Q: What does HISS give for Ba5SnGe2 (space group Fmmm)?
A: The DOS within ~0.4 eV of EF is 0.237 states/eV per atom.

Task: estimate the vdW-DF2 result for a neutral Nb monovacancy (VNb) in NbPd4 (space group #87) (40-atom supercell).
Answer: DOS within ~0.4 eV of EF 0.774 states/eV per atom

Q: What does GGA-PBEsol give for a substitutional P impurity at the B site (PB) in molybdenum triboride (space group #166) (1 out of 24)?
A: The DOS within ~0.4 eV of EF is 0.207 states/eV per atom.

Task: estimate the HSE result for a neutral Al vacancy (site 3 of 4) in BaCa3Al8 (space group R3m) (48-atom cell).
Answer: DOS within ~0.4 eV of EF 0.424 states/eV per atom

Q: What does GGA-PBEsol give for a substitutional Zn impurity at the In site (ZnIn) (site 5 of 5) in In5Al2N3As4 (space group #160) (1 out of 15)?
A: The DOS within ~0.4 eV of EF is 0.097 states/eV per atom.

Task: estimate the HSE12s result for a neutral In monovacancy (VIn) (site 8 of 8) in In8N7As (space group #6) (32-atom supercell).
Answer: DOS within ~0.4 eV of EF 0.085 states/eV per atom

Q: What does mBEEF give for In substituting for Au (12-fold site) in MgAu5Al (space group P4/mmm) (1 in 20) (remark: doubtful)?
A: The DOS within ~0.4 eV of EF is 0.260 states/eV per atom.

Task: estimate the mBEEF result for a substitutional Cl impurity at the S site (ClS) (next to 3 Ta) in TaSn2S2Se4 (space group #156) (1 out of 8) (remark: doubtful: the average over energy may be far from the value at the Fermi level itself, and can even change the other way).
Answer: DOS within ~0.4 eV of EF 0.199 states/eV per atom

Task: estimate the r²SCAN-L result for AgZn2 (space group #194) (remark: doubtful).
Answer: DOS within ~0.4 eV of EF 0.213 states/eV per atom

Task: estimate the GGA-PBEsol result for a substitutional Sb impurity at the Nb site (SbNb) in barium dysprosium niobate (space group #225) (1 out of 4) (remark: doubtful: the cells may be in different spin or electronic states, so their differences needn't come from the stated change).
Answer: DOS within ~0.4 eV of EF 0.541 states/eV per atom and maximum site-projected spin moment 4.835 μB

Q: What does HSE12s give for a substitutional Sb impurity at the Bi site (SbBi) in Ga2SnBi2 (space group #139) (1 out of 10)?
A: The DOS within ~0.4 eV of EF is 0.470 states/eV per atom.

Task: estimate the GGA-PBEsol result for RhPdZnGa (space group #99).
Answer: DOS within ~0.4 eV of EF 0.341 states/eV per atom

Task: estimate the r²SCAN+D3(BJ) result for a substitutional In impurity at the Ge site (InGe) in Hf2PdGe2 (space group #127) (1 out of 12).
Answer: DOS within ~0.4 eV of EF 0.385 states/eV per atom

Task: estimate the r²SCAN+D3(BJ) result for CaMg2InO (space group #123).
Answer: DOS within ~0.4 eV of EF 0.273 states/eV per atom

Task: estimate the r²SCAN result for a neutral H interstitial in Ba2Pt3PdZn4 (space group P-4m2) (30-atom cell).
Answer: DOS within ~0.4 eV of EF 0.327 states/eV per atom

Task: estimate the r²SCAN+rVV10 result for a substitutional Ni impurity at the Cu site (NiCu) (next to 6 Al and 6 Cu) in Ag2Cu2Al3 (space group #160) (1 out of 8).
Answer: DOS within ~0.4 eV of EF 0.280 states/eV per atom

Task: estimate the SOGGA11 result for a neutral Sc-on-Ga antisite (site 1 of 3) in Sc4Ga3Ge (space group Pmm2) (32-atom cell).
Answer: DOS within ~0.4 eV of EF 0.739 states/eV per atom

Task: estimate the HSE result for Nb substituting for Ta in HfZrTaSi6 (space group P2) (1 in 4).
Answer: DOS within ~0.4 eV of EF 0.221 states/eV per atom

Q: What does r²SCAN give for Pd substituting for Pt in Pt2NiCu3 (space group C2/m) (1 in 12)?
A: The DOS within ~0.4 eV of EF is 0.651 states/eV per atom.

Q: What does TM give for Ce substituting for Ti in ε-Ti2N (space group P42/mnm) (6.25% Ce)?
A: The DOS within ~0.4 eV of EF is 0.682 states/eV per atom.

Task: estimate the HSE result for Mg2La3Pt2AuIn (space group #38).
Answer: DOS within ~0.4 eV of EF 0.576 states/eV per atom

Task: estimate the GGA-PBEsol result for Ca4Cu (space group #114).
Answer: DOS within ~0.4 eV of EF 0.979 states/eV per atom, GH 8.47 GPa, Young's modulus (Voigt–Reuss–Hill average) 22.65 GPa, single-crystal elastic constant C11 48.12 GPa, single-crystal elastic constant C12 14.17 GPa and single-crystal elastic constant C13 10.92 GPa

Task: estimate the r²SCAN result for a neutral Y monovacancy (VY) in La2Y2Sn2O (space group #139) (35-atom supercell).
Answer: DOS within ~0.4 eV of EF 0.688 states/eV per atom

Task: estimate the r²SCAN-L result for Y3TaPt12 (space group #123).
Answer: DOS within ~0.4 eV of EF 0.473 states/eV per atom

Q: What does r²SCAN give for a neutral Pt vacancy in Nb6VPt (space group I4/mmm) (32-atom cell)?
A: The DOS within ~0.4 eV of EF is 1.003 states/eV per atom.

Q: What does GGA-PBEsol give for MnFe3Al4 (space group P4/mmm)?
A: The DOS within ~0.4 eV of EF is 1.036 states/eV per atom, the spin polarization P close to the Fermi level is -53.69 % and the maximum site-projected spin moment is 2.177 μB.

Q: What does GGA-PBEsol give for a neutral C interstitial in Sr2MgIn7 (space group P-4m2) (30-atom cell)?
A: The DOS within ~0.4 eV of EF is 0.343 states/eV per atom.

Task: estimate the DFT-LDA result for neutral antisite Mg on the Y sublattice (MgY) in MgY3N (space group #221) (40-atom supercell).
Answer: DOS within ~0.4 eV of EF 0.864 states/eV per atom

Q: What does GGA-PBEsol give for a substitutional Ga impurity at the Si site (GaSi) in B2 cobalt monosilicide (1 out of 16)?
A: The DOS within ~0.4 eV of EF is 0.661 states/eV per atom, the spin polarization P close to the Fermi level is -35.25 %, the total spin magnetic moment of the cell is 8.189 μB and the maximum site-projected spin moment is 0.565 μB.

Task: estimate the GGA-PBEsol result for HfZr3Ni2Ge2Si2 (space group Cm).
Answer: DOS within ~0.4 eV of EF 0.529 states/eV per atom and E_mix (ref. Hf2NiGeSi and Zr2NiGeSi, both C2/m) 4.179 meV atom⁻¹

Task: estimate the HSE result for rock-salt TiC (space group Fm-3m).
Answer: DOS within ~0.4 eV of EF 0.101 states/eV per atom

Q: What does HSE12s give for a neutral Mn monovacancy (VMn) in orthorhombic MnNiGe (space group #62) (24-atom supercell)?
A: The DOS within ~0.4 eV of EF is 0.359 states/eV per atom, the spin polarization P close to the Fermi level is -13.62 %, the total spin magnetic moment of the cell is 28.26 μB and the maximum site-projected spin moment is 4.319 μB.